DFT results

DFT (PBEsol) gives the (100) facet of CaFeSn3 (space group #107) (7.1 Å thick film) (remark: doubtful: the cells may differ in a second way, such as a distortion that only some of them made, so their differences needn't come from the stated change) a WF of 4.1 eV.

hybrid DFT (HSE06) gives the (110) facet of PdCuAl2 (space group #225) (6.4 Å thick film) (remark: doubtful) a WF of 4.8 eV.

DFT (r2SCAN) gives the (110) surface of MnIrCoAl (space group F-43m) (6.2 Å film) (remark: doubtful) a WF of 4.8 eV.

HISS predicts that the (100) surface of Cu2NiAsS4 (space group I-42m) (5.2 Å film) has a WF of 5.6 eV.

MS-PBEl predicts that a neutral Se vacancy (VSe) in a sheet of Sn3S4Se2 (36-atom simulation cell) (remark: doubtful) has a WF of 4.7 eV.

HSEsol gives a sheet of Pd5SnSe2 (space group I4/mmm) (1 layer) a WF of 5.2 eV.

PBEsol+SOC gives the (110) surface of NiAs-type IrSn (space group P63/mmc) (10.4 Å film) a WF of 4.5 eV.

r²SCAN+SOC predicts that the (100) surface of ZrCu2Si2 (space group I4/mmm) (5.6 Å film) has a WF of 4.5 eV.

DFT (LDA) predicts that the (100) facet of RbO2F2 (space group #12) (10.0 Å thick film) has a WF of 6.1 eV.

mTASK predicts that the (11-20) facet of Sc3HfPd4 (space group #166) (6.9 Å thick film) has a WF of 3.0 eV.

optB88-vdW predicts that a (110) thin film of Ag3Al7 (film thickness ~12 Å, {551}-oriented with respect to the parent cubic axes) has a WF of 4.3 eV.

r²SCAN+SOC predicts that a sheet of MnFeS2 (space group P-4m2) (1 layer) (remark: doubtful) has a WF of 5.3 eV.

DFT (r2SCAN) predicts that the (001) facet of La3Pt2Cu4 (space group #12) (8.0 Å thick film) has a WF of 3.2 eV.

vdW-DF-cx predicts that a (111) thin film of Hf2Co6B (about 9 Å thick, orientation given in the ordered crystal's axes, with iridium in place of the outermost cobalt) (remark: doubtful) has a WF of 5.1 eV.

DFT (PBEsol) gives the (100) facet of NbIr (space group #51) (13.7 Å thick film) a WF of 4.4 eV.

hybrid DFT (HSE06) gives the (010) facet of SrRhBi (space group #11) (4.5 Å thick film) a WF of 3.2 eV.

r²SCAN+SOC predicts that the (110) facet of full-Heusler TiRu2Si (18.9 Å thick film) has a WF of 4.3 eV.

vdW-DF-cx predicts that a (100) thin film of Sc2Co2Zn (thickness ≈ 10 Å, indices referred to the ordered cell) has a WF of 3.2 eV.

r²SCAN+rVV10 gives the (11-20) facet of SrNiSi2 (space group #160) (3.9 Å thick film) a WF of 3.5 eV.

DFT (r2SCAN) gives the (010) facet of Ca2O2Cl3 (space group #12) (4.0 Å thick film) a WF of 6.7 eV.

mBEEF gives a (0001) thin film of Mg3YSc3 (about 13 Å thick, orientation given in the ordered crystal's axes, with indium in place of the outermost magnesium) a WF of 3.7 eV.

HISS predicts that the (110) facet of ordered Zr0.8Ti0.2Zn (space group #123) (4.6 Å thick film) has a WF of 4.2 eV.

hybrid DFT (HSE06) predicts that the (10-10) facet of Y2ZrIr3 (space group #194) (9.8 Å thick film) has a WF of 3.4 eV.

hybrid DFT (HSE06) predicts that the (010) facet of TaNbAsP (space group #8) (8.4 Å thick film) has a WF of 4.6 eV.

DFT (PBEsol) gives the (10-11) facet of Ag7Cu2 (space group #164) (9.7 Å thick film) a WF of 4.3 eV.

DFT (PBEsol) gives a (001) thin film of YSc2Te4 (about 13 Å thick, orientation given in the ordered crystal's axes, with sulfur in place of the outermost tellurium) a WF of 4.5 eV.

MVS gives the (110) surface of CoB (space group Pnma) (3.9 Å film) (remark: doubtful) a WF of 5.1 eV.

DFT (PBEsol) predicts that the (11-20) facet of Hf2CSn (space group #160) (4.9 Å thick film) has a WF of 3.5 eV.

DFT (PBEsol) predicts that a (001) film of V4Pd5 (about 7 Å thick, with Pt for the outermost Pd) has a WF of 4.8 eV.

DFT (PBEsol) gives a (100) thin film of Pd2Zn5 (slab thickness of about 13 Å) a WF of 4.5 eV.

DFT (PBEsol) predicts that the (100) surface of TaNiSi (space group Pnma) (12.3 Å film) has a WF of 4.9 eV.

DFT (PBEsol) gives the (101) surface of Ta4Mn (space group I4/m) (8.6 Å film) a WF of 3.7 eV.